DFT results

Task: estimate the r2SCAN meta-GGA result for SnAg2SrGe (space group I4mm).
Answer: volume 23.5 Å^3/atom

Q: What does r2SCAN meta-GGA give for Ga2Au10Ag (space group Fmmm)?
A: The principal component of the electric field gradient at the silver site is 7.67 ×10²¹ V/m², the EFG asymmetry parameter η at the Ag site is 0.35, the principal component of the electric field gradient at the gallium site is 3.03 ×10²¹ V/m², the EFG asymmetry parameter η at the Ga site is 0.58, the absolute value of eQV_zz/h at the gallium nucleus is 12.5 MHz and the maximum gallium nuclear quadrupole resonance (NQR) frequency is 6.61 MHz.

Q: What does r2SCAN meta-GGA give for Rh6TiGe (space group P4/mmm)?
A: The ε1 at 633 nm is -1.1 and the Im(ε) at 633 nm is 48.

Task: estimate the r2SCAN meta-GGA result for Mg2HfIr3 (space group Cmmm).
Answer: E_f -0.74 eV/atom